First-principles data

DFT (r2SCAN) run on MgNi2Zn (I4/mmm) finished: number of electrons in occupied 3d states per Ni atom = 9.1, barycentre of the filled part of the Ni 3d band referenced to the Fermi energy = -1.71 eV, number of electrons in occupied 3d states per Zn atom = 10, barycentre of the filled part of the Zn 3d band referenced to the Fermi energy = -7.26 eV
DFT (r2SCAN) run on La5Ni6 (Cmmm) finished: reflectance at 450 nm = 56 %, reflectance at 550 nm = 59 %, reflectance at 633 nm = 61 %, reflectance at 650 nm = 60 %
DFT (r2SCAN) run on Au2ZnAl (Cm) finished: dNN(Au–Zn) = 2.60 Å, dNN(Au–Al) = 2.63 Å
DFT (r2SCAN) run on Ca2Ge3Ir2Zn (Cm) finished: E_f = -0.6 eV atom⁻¹
DFT (r2SCAN) run on YPt3Ga2 (P6/mmm) finished: Y 4d PDOS at EF (states/eV/Y atom) = 0.39, Pt 5d PDOS at EF (states/eV/Pt atom) = 0.20, Ga 4s PDOS at EF (states/eV/Ga atom) = 0.026, Ga 4p PDOS at EF (states/eV/Ga atom) = 0.22
DFT (r2SCAN) run on AtCaO2Sb (Cmcm) finished: Vzz at the Ca nucleus = 2.32 ×10²¹ V/m², asymmetry parameter η of the Ca EFG tensor = 0.28, Ca quadrupolar coupling magnitude = 2.29 MHz, Ca NQR frequency ν_NQR (highest line) = 0.487 MHz, Vzz at the Sb nucleus = -23.0 ×10²¹ V/m², asymmetry parameter η of the Sb EFG tensor = 0.16
DFT (r2SCAN) run on FeSb3Zr5 (P6_3/mcm) finished: shear modulus G = 68.5 GPa, modulus of elasticity = 173 GPa, lateral contraction ratio ν = 0.26, ρ_calc = 7.76 g/cc, inverse volume compressibility = 120 GPa, universal anisotropy index A^U = 0.11
DFT (r2SCAN) run on CuHf3Ni2 (Cmmm) finished: Vzz at the Ni nucleus = -0.53 ×10²¹ V/m², asymmetry parameter η of the Ni EFG tensor = 0.95, Ni quadrupolar coupling magnitude = 2.09 MHz, Ni NQR frequency ν_NQR (highest line) = 1.19 MHz, Vzz at the Cu nucleus = -0.88 ×10²¹ V/m², asymmetry parameter η of the Cu EFG tensor = 0.62